VFeSi (Pnma) | r2SCAN | bulk modulus 172 GPa
manganese palladium antimonide (MnPd5Sb) (P4/mmm) | r2SCAN | bulk modulus 148 GPa
HfO12P3Ta (R3c) | r2SCAN | bulk modulus 101 GPa
O8P2SbV (P21/m) | r2SCAN+U | bulk modulus 55 GPa
strontium aluminum silicide (Sr2AlSi3) (Imm2) | r2SCAN | bulk modulus 55 GPa
intermetallic CaIrSn (Pnma) | r2SCAN | bulk modulus 98 GPa
ordered Ba0.125Sr0.375Ca0.5 (Pmn21) | r2SCAN | bulk modulus 13 GPa
La2BiRhO6 (P21/c) | r2SCAN | bulk modulus 158 GPa
intermetallic ZrFe (Pm-3m) | r2SCAN | bulk modulus 122 GPa
hafnium ruthenium boride (Hf2RuB2) (P4/mbm) | r2SCAN | bulk modulus 232 GPa
AuVO4 (Cc) | r2SCAN+rVV10 | bulk modulus 32 GPa
hafnium nickel silicide (Hf2Ni3Si4) (Cmce) | r2SCAN | bulk modulus 192 GPa